Simulation summary

According to r2SCAN meta-GGA, Mg₂Pd₈Sb (space group C2/m) has a net magnetization of 0.00 μB/atom.

At the derived from HSE06, and from the study of a defect (r²SCAN+rVV10, against HSE06's band edges) level, C replacing As (C_As) in xenotime-type ScAsO₄ shows a defect formation energy of ionised carbon at the valence band edge of 4.44 eV.